First-principles data

r²SCAN predicts that an O atom (bonded to 3 In and 1 Zn; 3.95 Å from the defect) at an O vacancy holding one H (charge +1; as H on metal; the missing O was bonded to 3 In and 1 Zn; nearest metals In at 2.1 Å, In at 2.2 Å, Zn at 2.2 Å, In at 2.4 Å and Ga at 2.9 Å) in amorphous indium gallium zinc oxide with an atomic ratio of In:Ga:Zn = 3:1:1 (remark: not checked against measurements; a learned potential made the glass; without the cell's charged background, about 0.2 eV higher per unit of positive charge; with the core hole its sign may differ) has an initial-state contribution to the O 1s binding energy shift from the average over O atoms in the defect-free film of -0.34 eV and an initial-state O 1s core-level binding energy shift relative to the same atom in the defect-free structure of -0.13 eV.

r²SCAN predicts that an O atom (bonded to 2 In and 2 Ga; 2.80 Å from the defect) at an O vacancy holding one H (charge +1; as H on metal; the missing O was bonded to 2 In and 1 Ga; nearest metals Ga at 1.9 Å, In at 2.3 Å, In at 2.6 Å, In at 3.2 Å and In at 3.4 Å) in In-Ga-O in the amorphous phase (In:Ga at. ratio 2:1) (remark: not checked against measurements; a learned potential made the glass; without the cell's charged background, about 0.2 eV higher per unit of positive charge; with the core hole its sign may differ) has an initial-state contribution to the O 1s binding energy shift from the average over O atoms in the defect-free film of 0.12 eV and an initial-state O 1s core-level binding energy shift relative to the same atom in the defect-free structure of 0.15 eV.

r²SCAN gives an O atom (bonded to 1 Ga and 2 Zn; 3.95 Å from the defect) at an O vacancy (charge +2; the missing O was bonded to 1 Ga and 3 Zn; nearest metals Zn at 2.2 Å, Ga at 2.3 Å, Zn at 2.5 Å, Zn at 2.6 Å and Ga at 3.1 Å) in amorphous indium gallium zinc oxide with an atomic ratio of In:Ga:Zn = 1:3:6 (remark: not checked against measurements; a learned potential made the glass; includes a lasting rearrangement of the glass; without the cell's charged background, about 0.2 eV higher per unit of positive charge; with the core hole its sign may differ) an initial-state contribution to the O 1s binding energy shift from the average over O atoms in the defect-free film of -0.37 eV and an initial-state O 1s core-level binding energy shift relative to the same atom in the defect-free structure of -0.42 eV.

r²SCAN gives an O atom (bonded to 2 In and 2 Zn; 3.48 Å from the defect) at an O vacancy holding one H (charge +1; as H on metal; the missing O was bonded to 2 In and 2 Zn; nearest metals Zn at 2.0 Å, In at 2.1 Å, Zn at 2.1 Å, In at 2.5 Å and Zn at 2.9 Å) in In-Zn-O in the amorphous phase (In:Zn at. ratio 1:2) (remark: not checked against measurements; a learned potential made the glass; without the cell's charged background, about 0.2 eV higher per unit of positive charge; with the core hole its sign may differ) an initial-state contribution to the O 1s binding energy shift from the average over O atoms in the defect-free film of 0.25 eV and an initial-state O 1s core-level binding energy shift relative to the same atom in the defect-free structure of -0.18 eV.

r²SCAN predicts that an O atom (bonded to 2 In and 2 Zn; 3.37 Å from the defect) at interstitial H (charge -1; as a hydroxyl; nearest metals Zn at 2.4 Å, Zn at 2.5 Å, Zn at 2.6 Å, Zn at 2.8 Å and In at 3.3 Å) in In-Zn-O in the amorphous phase (In:Zn at. ratio 1:1) (remark: not checked against measurements; a learned potential made the glass; it may ionize in a larger cell; metals trap two of the electrons, and in HSE06 such forms are almost never as stable as charge +1; without the cell's charged background, about 0.2 eV higher per unit of positive charge; with the core hole its sign may differ) has an initial-state contribution to the O 1s binding energy shift from the average over O atoms in the defect-free film of 0.34 eV and an initial-state O 1s core-level binding energy shift relative to the same atom in the defect-free structure of -0.06 eV.

r²SCAN gives an O atom (bonded to 4 In; to 3 In without the defect; 2.64 Å from the defect) at an O vacancy (charge +2; the missing O was bonded to 3 In; nearest metals In at 2.3 Å, In at 2.3 Å, In at 2.4 Å, Zn at 3.1 Å and In at 3.6 Å) in In-Zn-O in the amorphous phase (In:Zn at. ratio 2:1) (remark: not checked against measurements; a learned potential made the glass; without the cell's charged background, about 0.2 eV higher per unit of positive charge; with the core hole its sign may differ) an initial-state contribution to the O 1s binding energy shift from the average over O atoms in the defect-free film of 0.66 eV and an initial-state O 1s core-level binding energy shift relative to the same atom in the defect-free structure of 0.55 eV.

r²SCAN predicts that an O atom (bonded to 2 Ga and 1 Zn; 2.85 Å from the defect) at interstitial H (charge -1; as H on metal; nearest metals Zn at 1.7 Å, Zn at 1.7 Å, Ga at 2.5 Å, Ga at 3.1 Å and Ga at 3.3 Å) in Ga-Zn-O in the amorphous phase (Ga:Zn at. ratio 2:1) (remark: not checked against measurements; a learned potential made the glass; usually not the lowest form at this charge; includes a lasting rearrangement of the glass; without the cell's charged background, about 0.2 eV higher per unit of positive charge; with the core hole its sign may differ) has an initial-state contribution to the O 1s binding energy shift from the average over O atoms in the defect-free film of 0.09 eV and an initial-state O 1s core-level binding energy shift relative to the same atom in the defect-free structure of -0.32 eV.

r²SCAN predicts that an O atom (bonded to 1 In and 3 Zn; 2.73 Å from the defect) at interstitial H (charge -1; as H on metal; nearest metals Zn at 1.6 Å, Zn at 1.8 Å, Zn at 2.7 Å, Zn at 3.0 Å and Ga at 3.1 Å) in amorphous indium gallium zinc oxide with an atomic ratio of In:Ga:Zn = 1:1:4 (remark: not checked against measurements; a learned potential made the glass; usually not the lowest form at this charge; without the cell's charged background, about 0.2 eV higher per unit of positive charge; with the core hole its sign may differ) has an initial-state contribution to the O 1s binding energy shift from the average over O atoms in the defect-free film of 0.07 eV and an initial-state O 1s core-level binding energy shift relative to the same atom in the defect-free structure of -0.21 eV.

r²SCAN gives an O atom (bonded to 3 Ga; 3.21 Å from the defect) at interstitial H (charge +1; as a hydroxyl; nearest metals Zn at 2.5 Å, Ga at 2.5 Å, Ga at 2.5 Å, Ga at 2.6 Å and Zn at 2.8 Å) in Ga-Zn-O in the amorphous phase (Ga:Zn at. ratio 1:1) (remark: not checked against measurements; a learned potential made the glass; includes a lasting rearrangement of the glass; without the cell's charged background, about 0.2 eV higher per unit of positive charge; with the core hole its sign may differ) an initial-state contribution to the O 1s binding energy shift from the average over O atoms in the defect-free film of 0.38 eV and an initial-state O 1s core-level binding energy shift relative to the same atom in the defect-free structure of -0.02 eV.

r²SCAN gives an O atom (bonded to 4 In; 3.15 Å from the defect) at an O vacancy with one H 2.9 Å away (charge -1; as H on metal; the missing O was bonded to 3 In and 1 Zn; the metals nearest to the vacant site are In at 1.9 Å, In at 2.1 Å, Zn at 2.2 Å, In at 2.2 Å and In at 3.6 Å) in amorphous indium gallium zinc oxide with an atomic ratio of In:Ga:Zn = 4:1:1 (remark: not checked against measurements; a learned potential made the glass; it may ionize in a larger cell; metals trap two of the electrons, and in HSE06 such forms are almost never as stable as charge +1; without the cell's charged background, about 0.2 eV higher per unit of positive charge; with the core hole its sign may differ) an initial-state contribution to the O 1s binding energy shift from the average over O atoms in the defect-free film of 0.09 eV and an initial-state O 1s core-level binding energy shift relative to the same atom in the defect-free structure of 0.01 eV.

r²SCAN gives an O atom (of a hydroxyl; neighbours Ga at 1.91 Å (which has 4 O), Ga at 1.93 Å (5 O); H at 0.983 Å; 0.98 Å from the defect) at interstitial H (charge +1; as a hydroxyl; nearest metals Ga at 2.4 Å, Ga at 2.4 Å, Ga at 2.8 Å, Zn at 2.9 Å and Ga at 3.0 Å) in amorphous indium gallium zinc oxide with an atomic ratio of In:Ga:Zn = 1:4:1 (remark: not checked against measurements; a learned potential made the glass; without the cell's charged background, about 0.2 eV higher per unit of positive charge; with the core hole its sign may differ) an initial-state contribution to the O 1s binding energy shift from the average over O atoms in the defect-free film of 1.12 eV and an initial-state O 1s core-level binding energy shift relative to the same atom in the defect-free structure of 0.74 eV.

r²SCAN gives an O atom (bonded to 3 Ga; 2.84 Å from the defect) at an O vacancy holding one H (charge -1; as H on metal; the missing O was bonded to 3 Ga; nearest metals Ga at 1.5 Å, Ga at 1.7 Å, Ga at 2.0 Å, Ga at 3.1 Å and Ga at 3.3 Å) in amorphous-phase Ga2O3 (remark: not checked against measurements; a learned potential made the glass; metals trap two of the electrons; without the cell's charged background, about 0.2 eV higher per unit of positive charge; with the core hole its sign may differ) an initial-state contribution to the O 1s binding energy shift from the average over O atoms in the defect-free film of -0.26 eV and an initial-state O 1s core-level binding energy shift relative to the same atom in the defect-free structure of -0.28 eV.

r²SCAN predicts that an O atom (bonded to 1 Ga and 2 Zn; 2.86 Å from the defect) at an O vacancy (charge 0; the missing O was bonded to 1 Ga and 3 Zn; nearest metals Ga at 1.4 Å, Zn at 1.6 Å, Zn at 2.2 Å, Zn at 2.3 Å and Zn at 3.2 Å) in Ga-Zn-O in the amorphous phase (Ga:Zn at. ratio 1:2) (remark: not checked against measurements; a learned potential made the glass; with the core hole its sign may differ) has an initial-state contribution to the O 1s binding energy shift from the average over O atoms in the defect-free film of -1.19 eV and an initial-state O 1s core-level binding energy shift relative to the same atom in the defect-free structure of -0.26 eV.

r²SCAN gives an O atom (bonded to 1 In and 3 Zn; 2.69 Å from the defect) at an O vacancy (charge 0; the missing O was bonded to 1 In and 3 Zn; nearest metals Zn at 1.6 Å, Zn at 2.1 Å, Zn at 2.3 Å, In at 2.6 Å and Zn at 3.3 Å) in amorphous In-Zn oxide (In:Zn = 1:5) (remark: not checked against measurements; a learned potential made the glass; with the core hole its sign may differ) an initial-state contribution to the O 1s binding energy shift from the average over O atoms in the defect-free film of 0.13 eV and an initial-state O 1s core-level binding energy shift relative to the same atom in the defect-free structure of 0.38 eV.

r²SCAN predicts that an O atom (bonded to 3 In and 1 Ga; 2.76 Å from the defect) at an O vacancy holding two H (charge 0; as two H on metals; the missing O was bonded to 1 In, 1 Ga and 1 Zn; nearest metals Ga at 1.8 Å, Zn at 1.9 Å, In at 2.2 Å, Ga at 3.2 Å and Ga at 3.5 Å) in amorphous In-Ga-Zn oxide (In:Ga:Zn = 3:2:1) (remark: not checked against measurements; a learned potential made the glass; with the core hole its sign may differ) has an initial-state contribution to the O 1s binding energy shift from the average over O atoms in the defect-free film of 0.11 eV and an initial-state O 1s core-level binding energy shift relative to the same atom in the defect-free structure of -0.14 eV.

r²SCAN gives an O atom (bonded to 3 In and 1 Ga; to 2 In and 1 Ga without the defect; 2.49 Å from the defect) at an O vacancy holding one H (charge -1; as H on metal; the missing O was bonded to 3 In and 1 Ga; nearest metals In at 2.0 Å, Ga at 2.1 Å, In at 2.2 Å, In at 2.2 Å and Zn at 3.3 Å) in amorphous In-Ga-Zn oxide (In:Ga:Zn = 3:1:2) (remark: not checked against measurements; a learned potential made the glass; it may ionize in a larger cell; metals trap two of the electrons, and in HSE06 such forms are almost never as stable as charge +1; without the cell's charged background, about 0.2 eV higher per unit of positive charge; with the core hole its sign may differ) an initial-state contribution to the O 1s binding energy shift from the average over O atoms in the defect-free film of 0.25 eV and an initial-state O 1s core-level binding energy shift relative to the same atom in the defect-free structure of 0.28 eV.

r²SCAN gives an O atom (bonded to 1 Ga and 3 Zn; 3.40 Å from the defect) at an O vacancy (charge 0; the missing O was bonded to 4 Zn; nearest metals Zn at 1.6 Å, Zn at 1.7 Å, Zn at 1.9 Å, Zn at 2.4 Å and Zn at 3.1 Å) in Ga-Zn-O in the amorphous phase (Ga:Zn at. ratio 1:5) (remark: not checked against measurements; a learned potential made the glass; with the core hole its sign may differ) an initial-state contribution to the O 1s binding energy shift from the average over O atoms in the defect-free film of -0.13 eV and an initial-state O 1s core-level binding energy shift relative to the same atom in the defect-free structure of -0.35 eV.

r²SCAN gives an O atom (bonded to 3 Ga; 2.92 Å from the defect) at an O vacancy (charge 0; the missing O was bonded to 1 In and 2 Ga; nearest metals Ga at 1.3 Å, Ga at 1.8 Å, In at 2.4 Å, Ga at 3.3 Å and Ga at 3.6 Å) in amorphous In-Ga oxide (In:Ga = 1:5) (remark: not checked against measurements; a learned potential made the glass; with the core hole its sign may differ) an initial-state contribution to the O 1s binding energy shift from the average over O atoms in the defect-free film of 0.09 eV and an initial-state O 1s core-level binding energy shift relative to the same atom in the defect-free structure of -0.20 eV.

r²SCAN gives an O atom (bonded to 4 In; 2.55 Å from the defect) at an O vacancy holding two H (charge 0; as two H on metals; the missing O was bonded to 2 In and 1 Zn; nearest metals Zn at 1.9 Å, In at 2.2 Å, In at 2.4 Å, Zn at 3.2 Å and In at 3.4 Å) in In-Zn-O in the amorphous phase (In:Zn at. ratio 5:1) (remark: not checked against measurements; a learned potential made the glass; the structure isn't a minimum in HSE06; with the core hole its sign may differ) an initial-state contribution to the O 1s binding energy shift from the average over O atoms in the defect-free film of -0.12 eV and an initial-state O 1s core-level binding energy shift relative to the same atom in the defect-free structure of -0.42 eV.

r²SCAN gives an O atom (bonded to 3 In and 1 Zn; 3.51 Å from the defect) at interstitial H (charge +1; as a hydroxyl; nearest metals Ga at 2.5 Å, In at 2.6 Å, In at 2.7 Å, Ga at 2.9 Å and Zn at 3.0 Å) in amorphous indium gallium zinc oxide with an atomic ratio of In:Ga:Zn = 1:1:2 (remark: not checked against measurements; a learned potential made the glass; without the cell's charged background, about 0.2 eV higher per unit of positive charge; with the core hole its sign may differ) an initial-state contribution to the O 1s binding energy shift from the average over O atoms in the defect-free film of -0.01 eV and an initial-state O 1s core-level binding energy shift relative to the same atom in the defect-free structure of 0.12 eV.

r²SCAN predicts that an O atom (bonded to 1 In and 2 Ga; 3.60 Å from the defect) at an O vacancy (charge +2; the missing O was bonded to 1 In and 2 Ga; nearest metals In at 2.0 Å, Ga at 2.3 Å, Ga at 2.5 Å, Ga at 3.5 Å and Ga at 3.7 Å) in amorphous indium gallium zinc oxide with an atomic ratio of In:Ga:Zn = 2:3:1 (remark: not checked against measurements; a learned potential made the glass; includes a lasting rearrangement of the glass; without the cell's charged background, about 0.2 eV higher per unit of positive charge; with the core hole its sign may differ) has an initial-state contribution to the O 1s binding energy shift from the average over O atoms in the defect-free film of -0.61 eV and an initial-state O 1s core-level binding energy shift relative to the same atom in the defect-free structure of -0.38 eV.

r²SCAN predicts that an O atom (bonded to 2 In and 1 Ga; to 1 In, 1 Ga and 1 Zn without the defect; 2.58 Å from the defect) at an O vacancy with one H 2.2 Å away (charge -1; as H on metal; the missing O was bonded to 2 In and 1 Zn; the metals nearest to the vacant site are Zn at 1.7 Å, In at 2.0 Å, In at 2.4 Å, Zn at 2.9 Å and Ga at 3.5 Å) in amorphous indium gallium zinc oxide with an atomic ratio of In:Ga:Zn = 2:1:2 (remark: not checked against measurements; a learned potential made the glass; metals trap two of the electrons, and in HSE06 such forms are almost never as stable as charge +1; without the cell's charged background, about 0.2 eV higher per unit of positive charge; with the core hole its sign may differ) has an initial-state contribution to the O 1s binding energy shift from the average over O atoms in the defect-free film of -0.15 eV and an initial-state O 1s core-level binding energy shift relative to the same atom in the defect-free structure of 0.24 eV.

r²SCAN predicts that an O atom (bonded to 2 In and 2 Zn; 2.59 Å from the defect) at an O vacancy holding one H (charge -1; as H on metal; the missing O was bonded to 1 In, 1 Ga and 1 Zn; nearest metals Ga at 1.7 Å, Zn at 1.7 Å, In at 2.4 Å, Ga at 2.6 Å and In at 2.9 Å) in amorphous InGaZnO4 (remark: not checked against measurements; a learned potential made the glass; it may ionize in a larger cell; metals trap two of the electrons, and in HSE06 such forms are almost never as stable as charge +1; without the cell's charged background, about 0.2 eV higher per unit of positive charge; with the core hole its sign may differ) has an initial-state contribution to the O 1s binding energy shift from the average over O atoms in the defect-free film of 0.28 eV and an initial-state O 1s core-level binding energy shift relative to the same atom in the defect-free structure of -0.22 eV.

r²SCAN gives an O atom (bonded to 4 In; 2.98 Å from the defect) at an O vacancy with one H 2.5 Å away (charge -1; as H on metal; the missing O was bonded to 3 In; the metals nearest to the vacant site are In at 1.7 Å, In at 2.0 Å, In at 2.5 Å, In at 3.3 Å and In at 4.0 Å) in amorphous-phase In2O3 (remark: not checked against measurements; a learned potential made the glass; it may ionize in a larger cell; metals trap two of the electrons, and in HSE06 such forms are almost never as stable as charge +1; without the cell's charged background, about 0.2 eV higher per unit of positive charge; with the core hole its sign may differ) an initial-state contribution to the O 1s binding energy shift from the average over O atoms in the defect-free film of 0.12 eV and an initial-state O 1s core-level binding energy shift relative to the same atom in the defect-free structure of 0.14 eV.